Calculated properties

a-SiO<sub>2</sub> surface at a coverage of 4.1 Si-CH<sub>3</sub> nm⁻², etch step (*O)3Si(CH3) + HCl(g) → (*O)2SiCl(CH3) + *OH (HCl breaking the Si-O back bond), at the Si atom initially coordinated to three O at 1.61, 1.64 and 1.66 Å and one C at 1.84 Å, breaking the 1.66 Å bond, 1.45 nm² supercell; rev-vdW-DF2//r2SCAN+rVV10 (remark: not checked against measurements; one patch of a glass that a learned potential made; one site of one small amorphous model); reactant adsorption energy (negative if bound): -0.37 eV; reaction energy at the most favourable site found (product relative to separated reactants): -1.18 eV